Computed values

formula & space group & case & method & remark & result \\
\hline
cleavage of the Si–O bond by aqueous H$_{2}$PO$_{4}$⁻ in the Si(OH)$_{3}$-OSiH$_{3}$ cluster model of SiO$_{2}$ & - & associative pathway, 3 additional explicit waters, etchant concentration 1 mol/L & PBE0-D3(BJ)/SMD//B3LYP-D4 & this method missed its lab check; the change with temperature is unreliable & lg(k/s⁻¹) per bond from Eyring theory at 80 °C and c(etchant) = 1 mol/L 1.9; lg(k/s⁻¹) per bond from Eyring theory at 160 °C and c(etchant) = 1 mol/L 2.1 \\
gas-phase reaction Ir(thd)(chd) → Ir(thd) + chd & - & chd: 1,3-cyclohexadiene, thd: 2,2,6,6-tetramethyl-3,5-heptanedionato & PBE0-D3(BJ) & - & shortest Ir-C bond length to the leaving ligand in the reactant 2.069 Å; r$_{max}$(Ir–C), leaving ligand, reactant 2.103 Å; total Wiberg-Mayer bond order to the dissociating ligand 2.20; QTAIM charge of the leaving ligand in the reactant -0.15 e; electronic dissociation energy to unrelaxed fragments 640 kJ mol⁻¹ \\
gas-phase dissociative electron attachment e⁻ + GaMe2(GeH3) → GaMe2 + GeH3⁻ & - & - & CCSD(T)//ωB97X-D3(BJ) & not checked against measurements & thermodynamic energy threshold E$_{thr}$ at 0 K 1.33 eV \\
monoclinic ZnGaInO$_{4}$ & P2/m & Mg incorporated on the Zn sublattice neighboring a Zn vacancy, Ga and Zn ordered in rows, charge -1, spin 1/2, about C1 symmetry, nucleus: Mg with 5 O at 1.98 to 2.09 Å, part of the defect, 4.02 Å from the atom with the most spin & DD-PBE0 on HSE06 geometries & this charge is never the stable one; the isotropic part lacks core polarization & ²⁵Mg isotropic hyperfine coupling constant 0.02 MHz; anisotropic ²⁵Mg hyperfine coupling constant b (A∥ = a + 2b) -0.06 MHz \\
Si$_{0.5}$Ge$_{0.5}$(100)-2×1 with one Cl saturating the dangling bond of each dimer atom & - & etch step (*Ge)2SiCl2 + HCl(g) → (*Ge)SiCl3 + *GeH (HCl breaking the Si-Ge back bond; once the site has reacted with 1 Cl2), Si center, neighbors before reaction Cl (2.03 Å), Cl (2.09 Å), Ge (2.37 Å) and Ge (2.43 Å), scission of the 2.37 Å bond, 1.22 nm² cell & transition-state theory on HSE06-D3(BJ)//r2SCAN+rVV10 & r2SCAN+rVV10 missed its lab check on barriers; a lower path may exist; includes the strain of a crowded layer; one random arrangement of the alloy; other bonds change too & log10 of the reaction rate per free site in s⁻¹ from the gas phase at 1 Torr and 25 °C -24.2; log10 of the reaction rate per free site in s⁻¹ from the gas phase at 1 Torr and 250 °C -12.8; log10 of the reaction rate per free site in s⁻¹ from the gas phase at 1 Torr and 600 °C -6.7; common logarithm of the rate coefficient in s⁻¹ for crossing the barrier from the adsorbed state at 25 °C -18.1; common logarithm of the rate coefficient in s⁻¹ for crossing the barrier from the adsorbed state at 250 °C -5.7 \\
Ca-doped polar orthorhombic HfO$_{2}$ (Pca2₁) with Ca on 3.12% of cation sites and charge-compensating vacancies on 1.56% of O sites & - & (111) film with ε$_{xx}$ = ε$_{yy}$ = -1% in the film plane, one Hf$_{31}$CaO$_{63}$ SQS supercell, homogeneous reversal, former spacer layers carrying the polarization afterwards and former polar layers acting as spacers & DFT (LDA) & not checked against measurements & ferroelectric switching energy barrier 70.3 meV per formula unit; energy of the switched state referenced to the as-built state, dopants staying on the same sites 25.4 meV per formula unit; ½ΔP on switching, c-axis component 54.4 μC/cm2 \\
surface reaction Ta(CH$_{3}$)$_{3}$(NH$_{2}$)Cl$_{2}$(ads) + H(ads) → Ta(CH$_{3}$)$_{2}$(NH$_{2}$)Cl$_{2}$(ads) + CH$_{4}$(ads) on N-terminated ε-TaN(10$\bar{1}$1) & - & - & harmonic transition-state theory on rev-vdW-DF2 & this method missed its lab check on barriers; a bond is so stretched that an adsorbate may be little more than its pieces; a pose with a barely broken bond is lower; the barrier may be far too high, as the path may not begin at the reactant's lowest pose; the path may not begin at the reactant's pose & log₁₀(k$_{1}$/s⁻¹), forward step, per site with θ = 1 for each adsorbed reactant, T = 200 °C -2.1; log₁₀(k$_{1}$/s⁻¹), forward step, per site with θ = 1 for each adsorbed reactant, T = 300 °C 0.7; log₁₀(k$_{1}$/s⁻¹), forward step, per site with θ = 1 for each adsorbed reactant, T = 400 °C 2.6 \\
the gas-phase reaction GaCl2(Me-amd) → GaCl(Me-amd) + Cl & - & Me-amd: N,N'-dimethylacetamidinato & ωB97M-V//PBE0-D3(BJ) & not checked against measurements & reaction enthalpy for bond cleavage at 298 K 439.4 kJ mol⁻¹; ΔG (298 K, 1 bar) 399 kJ mol⁻¹; ΔG (500 K, 1 bar) 371 kJ mol⁻¹; ΔG (700 K, 1 bar) 343 kJ mol⁻¹ \\
ε-HfH$_{2}$ & - & r²SCAN geometry & r2SCAN + Boltzmann transport with a constant relaxation time & this method missed its lab check on Hall coefficients for a constant mean free path & 295 K ordinary Hall coeff. (low field, B along a, − for electrons, + for holes) -5.33 ×10⁻¹⁰ m³/C; R$_{H}$ (ordinary, B → 0, B ∥ c, T = 295 K, negative if electron-like) -11.3 ×10⁻¹⁰ m³/C; ordinary R$_{H}$ at 295 K (low-field limit, directional average, negative if electron-like) -7.30 ×10⁻¹⁰ m³/C \\
gaseous ICl3 & - & name: iodine trichloride & ωB97X-D3(BJ) & - & ZPE 0.092 eV \\
interstitial hydrogen near the interface between Si$_{4}$O$_{5}$N$_{2}$ and Si(001) & - & 0.5 Å into the amorphous Si4O5N2 from interface 1, bonded to 1 Si at charge +1, bonded to 1 Si at charge -1, Fermi level at the VBM of Si, against H2 molecules & DFT-HSE06 & one site in one model; includes a wider rearrangement of the stack; not converged with the cell's size; not checked against measurements & formation energy, charge state -1 0.90 eV \\
•Ga≡N3 defect near the Al$_{2}$O$_{3}$/Al$_{0.25}$Ga$_{0.75}$N(0001) interface & - & 0.9 Å into the Al0.25Ga0.75N from interface 1, the Ga face, (0001), of Al0.25Ga0.75N against Al2O3, total charge 0, reaction: Ga• + H2O → Ga-OH + H & RPBE & one path at one site in one model; the released atom ends up bonded, not free; not checked against measurements & reverse barrier 0.36 eV \\
amorphous In-Ga-Zn-O (In:Ga:Zn = 4:2:3) & - & O atom (bonded to 3 In at 2.12 to 2.21 Å), defect-free, melt-quenched sample 6 & DFT-r2SCAN & such values missed their lab check; a learned potential made the glass & C_Q(¹⁷O) 4.08 MHz; η$_{Q}$ 0.14 \\
TiN(111), with a full layer of O in the places of the next N, and H on one O in three & - & dicarbonyl(methylcyclopentadienyl)(nitrosyl)molybdenum adsorbed, 0.93 nm² cell & r2SCAN+rVV10 & not checked against measurements & molecular adsorption energy (negative if bound) -0.92 eV \\
clean C54-TiSi$_{2}$(001) & - & surface Ti atom (bonded to 8 Si, and to Cl of the adsorbate; 0.1 Å above the adsorbate-free surface's top heavy atom) beside intact adsorbed AlMe2Cl, adsorbate coverage of 0.64 per nm² & r2SCAN+rVV10 & the thin slab distorts; the surface is metastable, as it has a lower form; at best metastable, as a reacted form is lower & minimum Ti–Si bond length 2.58 Å; longest Ti–Si bond 2.92 Å; length of the Ti-Cl bond to the adsorbed species 2.53 Å \\
gas-phase reaction BF3 → BF2 + F & - & - & a collision-limit estimate on r2SCAN-D4//PBE0-D3(BJ) & not checked against measurements & log10 of an upper bound on the high-pressure rate constant in s⁻¹ at 200 °C -58.5; log10 of an upper bound on the high-pressure rate constant in s⁻¹ at 300 °C -45.2; log10 of an upper bound on the high-pressure rate constant in s⁻¹ at 400 °C -35.8 \\